a free-standing (101) film of 5 cation layers cut from tetragonal (P42/nmc) Hf0.5Zr0.5O2, indexed on a 3.6 × 3.6 × 5.2 Å cell, Hf and Zr in alternate planes, with 4 × (O added as a peroxide) on each face per 45 Å² cell; r2SCAN+rVV10 (remark: not checked against measurements; it may have no barrier to the lower form; only metastable); mean bond length of peroxide O bound to 3 cations (at the face with the lower vacuum level): 2.18 Å; mean Bader charge of peroxide O bound to 3 cations (at the face with the lower vacuum level): -0.79 e